Computed values

crystal  symmetry  method  phonon-limited electron MFP at 300 K [nm]  resistivity due to electron-phonon scattering at 300 K [micro-ohm cm]
Fe₄Ge  I4/m  phonons alone in PBEsol, with the spins held in order, at 300 K  8.6  17.57
ScMnPt₂  P4/mmm  phonons alone in PBEsol, with the spins held in order, at 300 K  16.4  12.62